At the r²SCAN level, V_O near the a-HfO2/a-Al2O3 interface (depth in a-HfO2 = 5.5 Å, relative to interface 1) (remark: one site in one model; a metastable level in HSE06; the glass itself may hold the carrier; a lower structure may be missing; the same calculation in HSE06 missed its lab check) shows a transition level above valence band of amorphous HfO2 (+2/+1) of 3.79 eV.
According to TASK, an O vacancy with added H near the interface of amorphous HfO2 on amorphous SiO2 (1.5 Å into the amorphous SiO2 from interface 1) (remark: one site in one model; the passivant doesn't stay bonded at the defect; its depth differs with its charge; the same calculation in HSE06 missed its lab check) has a transition level above valence band of amorphous HfO2 (+3/+1) of 1.59 eV.